Within DFT-r2SCAN, substitutional Ga on the Sn site in β-WSnO4 (1 in 4) is found to have a cell spin magnetic moment of 0.999 μ_B and a maximum local spin moment of 0.448 μ_B.
Within DFT-HSE06, a neutral Si vacancy in TaTi5C4Si2 in No. 164 (48-atom cell) is found to have a mean density of states in a window of roughly ±0.4 eV centred on EF of 0.294 states/eV per atom.
A free-standing 2D crystal of Pt3TeS4Se in No. 146 (1 layer) was studied in SevenNet-l3i5 (machine-learned potential) (remark: doubtful: it includes the strain energy of another functional's geometry), where its formation energy per atom equals -0.33 eV/atom.
Within DFT-HSE06, a neutral Ga vacancy (site 3 of 4) in Y2AgGa9 in No. 123 (24-atom cell, from the pure elements) (remark: doubtful: it includes the strain energy of another functional's geometry) is found to have a formation energy E_f of 0.70 eV.